Computed values

crystal & symmetry & method & result \\
\hline
PdCuAg$_{2}$Cl$_{6}$ & P1, No. 1 & r²SCAN+rVV10 & nearest-neighbour Cu–Cl distance 2.23 Å; nearest-neighbour Pd–Cl distance 2.30 Å; nearest-neighbour Ag–Cl distance 2.55 Å \\
Pd$_{6}$MnCr & P4/mmm, No. 123 & DFT-r2SCAN & nearest-neighbour Cr–Pd distance 2.75 Å; nearest-neighbour Mn–Pd distance 2.75 Å; Pd–Pd nearest-neighbor distance 2.75 Å \\
Pt$_{2}$CoZr$_{6}$ & Amm2, No. 38 & DFT-r2SCAN & nearest-neighbour Zr–Co distance 2.52 Å; nearest-neighbour Zr–Pt distance 2.77 Å \\
RhRuTi$_{2}$ & Fm$\bar{3}$m, No. 225 & DFT-r2SCAN & nearest-neighbour Ti–Rh distance 2.66 Å; nearest-neighbour Ti–Ru distance 2.66 Å \\
Co$_{7}$Hf$_{2}$ & Fmmm, No. 69 & DFT-r2SCAN & Co–Co nearest-neighbor distance 2.27 Å; nearest-neighbour Hf–Co distance 2.69 Å \\
Sc3MnGa5 & Amm2 & DFT-r2SCAN & nearest-neighbour Mn–Ga distance 2.53 Å; Ga–Ga nearest-neighbor distance 2.59 Å; nearest-neighbour Sc–Ga distance 2.81 Å \\
SnKP & R3m, No. 160 & r²SCAN+rVV10 & nearest-neighbour Sn–P distance 2.62 Å; nearest-neighbour K–P distance 3.20 Å \\
Rb2Zn3SiP4 & C222 & DFT-r2SCAN & nearest-neighbour Si–P distance 2.30 Å; nearest-neighbour Zn–P distance 2.42 Å; nearest-neighbour Rb–P distance 3.49 Å \\
MnPu$_{2}$Si$_{2}$ & C2/m, No. 12 & DFT-r2SCAN & Si–Si nearest-neighbor distance 2.42 Å; nearest-neighbour Mn–Si distance 2.50 Å; nearest-neighbour Pu–Si distance 2.95 Å \\
SiTeSe & C2/m, No. 12 & r²SCAN+rVV10 & nearest-neighbour Si–Se distance 2.27 Å; nearest-neighbour Si–Te distance 2.51 Å \\
MgPtCuAu & Pmmm & DFT-r2SCAN & nearest-neighbour Cu–Au distance 2.72 Å; nearest-neighbour Mg–Pt distance 2.72 Å \\
Zr2V3Ge4 & Pnma & DFT-r2SCAN & nearest-neighbour V–Ge distance 2.48 Å; Ge–Ge nearest-neighbor distance 2.56 Å; nearest-neighbour Zr–Ge distance 2.71 Å \\
KMn2SnBr8 & P-3 & r²SCAN+U+rVV10 & nearest-neighbour Mn–Br distance 2.43 Å; nearest-neighbour Sn–Br distance 2.78 Å; nearest-neighbour K–Br distance 3.84 Å \\
Ag$_{2}$Ca$_{5}$N$_{2}$ & C2/m, No. 12 & r²SCAN+rVV10 & nearest-neighbour Ca–N distance 2.19 Å; Ag–Ag nearest-neighbor distance 2.66 Å \\
Nb$_{8}$LiO$_{10}$ & I4$_{1}$/amd, No. 141 & DFT-r2SCAN & nearest-neighbour Li–O distance 1.95 Å; nearest-neighbour Nb–O distance 2.05 Å \\
CuBiSe$_{3}$ & C2/m, No. 12 & r²SCAN+rVV10 & Se–Se nearest-neighbor distance 2.36 Å; nearest-neighbour Cu–Se distance 2.37 Å; nearest-neighbour Bi–Se distance 2.83 Å \\
La2AgIn & Fm-3m & DFT-r2SCAN & nearest-neighbour La–Ag distance 3.38 Å; nearest-neighbour La–In distance 3.38 Å \\
Cs2UO2Se2 & C2/m & r²SCAN+rVV10 & nearest-neighbour U–O distance 1.82 Å; nearest-neighbour U–Se distance 2.86 Å; nearest-neighbour Cs–O distance 3.06 Å \\
Sc6UO12 & R-3 & DFT-r2SCAN & nearest-neighbour Sc–O distance 2.07 Å; nearest-neighbour U–O distance 2.07 Å \\
PtRhBa$_{2}$N & P4/mmm, No. 123 & r²SCAN+rVV10 & nearest-neighbour Rh–N distance 1.87 Å; nearest-neighbour Ba–N distance 2.82 Å; nearest-neighbour Ba–Pt distance 3.39 Å \\
AgTe2Se & I4mm & r²SCAN+rVV10 & nearest-neighbour Ag–Se distance 2.86 Å; Te–Te nearest-neighbor distance 2.89 Å \\
Ni$_{2}$LaSbAs & P4/nmm, No. 129 & DFT-r2SCAN & nearest-neighbour Ni–As distance 2.40 Å; nearest-neighbour Ni–Sb distance 2.55 Å; nearest-neighbour La–As distance 3.19 Å \\
Nb$_{2}$SiC & P6$_{3}$/mmc, No. 194 & DFT-r2SCAN & nearest-neighbour Nb–C distance 2.21 Å; nearest-neighbour Nb–Si distance 2.65 Å \\
Cr$_{2}$Ca$_{3}$O$_{7}$ & Cmc2$_{1}$, No. 36 & r²SCAN+U & nearest-neighbour Cr–O distance 1.86 Å; nearest-neighbour Ca–O distance 2.29 Å \\